## monoclinic ordered In0.6Ga0.4As0.4Sb0.6 [C2]
r2SCAN results
atomic volume: 30 A^3/atom

## hexagonal BaGeAs [P-6m2]
r2SCAN results
atomic volume: 29 A^3/atom